Compound	Case	Functional	Remark	Result
SiO2 on 4H-SiC(1-100)	added F atom (bonded to 1 Si at 1.59 Å; 1.1 Å into the amorphous SiO2 from the interface) at a Si dangling bond (backed by three C) with added F (charge 0; 0.3 Å into the amorphous SiO2 from the interface) in a stack	HSE06 ΔSCF	atoms' shifts narrowly missed their lab check; one small model of the interface	binding-energy separation between the F 1s core level and the 4H-SiC VBM (calibrated with one measured line) 684.05 eV
bare a-InGaZnO4	F atom (bonded to Zn and In of the surface) of reacted HF (split into F (on In and Zn) and H (on O)), 0.86 nm⁻² coverage	PBEsol ΔSCF on r2SCAN+rVV10 geometries	its lab check passed, but had no case like this; one small patch, and a learned potential made the glass; other products may be lower	F 1s core-level binding energy (CLBE, from the surface's pre-adsorption vacuum level, aligned to one measured peak) 690.61 eV